Calculated properties

a-In–Ga–Zn–O with cation ratio In:Ga:Zn = 1:3:2, 12 In atoms, sample 3, generated by quenching, no defect introduced | r²SCAN (remark: not checked against measurements; a learned potential made the glass) | initial-state In 1s core-electron binding energy (CEBE) relative to the mean of all In atoms, averaged across the 6 with bonds to 5 O: 0.17 eV | initial-state In 1s core-electron binding energy (CEBE) relative to the mean of all In atoms, averaged across the 6 with bonds to 6 O: -0.17 eV
a-InGaZnO₄ cooled at a rate of 270 × 10¹² K/s, 24 In atoms, sample 1, generated by quenching, no defect introduced | r²SCAN (remark: not checked against measurements; a learned potential made the glass) | initial-state In 1s core-electron binding energy (CEBE) relative to the mean of all In atoms, averaged across the 11 with bonds to 5 O: -0.02 eV | initial-state In 1s core-electron binding energy (CEBE) relative to the mean of all In atoms, averaged across the 12 with bonds to 6 O: 0.00 eV
amorphous In-Ga-Zn oxide (In:Ga:Zn = 3:1:1), 42 In atoms, defect-free, quenched sample 4 | r²SCAN (remark: not checked against measurements; a learned potential made the glass) | initial-state In 1s core-electron binding energy (CEBE) relative to the mean of all In atoms, averaged across the 20 with bonds to 5 O: 0.10 eV | initial-state In 1s core-electron binding energy (CEBE) relative to the mean of all In atoms, averaged across the 22 with bonds to 6 O: -0.09 eV
a-In–Ga–Zn–O with cation ratio In:Ga:Zn = 1:2:1, 18 In atoms, sample 4, generated by quenching, no defect introduced | r²SCAN (remark: not checked against measurements; a learned potential made the glass) | initial-state In 1s core-electron binding energy (CEBE) relative to the mean of all In atoms, averaged across the 7 with bonds to 5 O: 0.09 eV | initial-state In 1s core-electron binding energy (CEBE) relative to the mean of all In atoms, averaged across the 11 with bonds to 6 O: -0.05 eV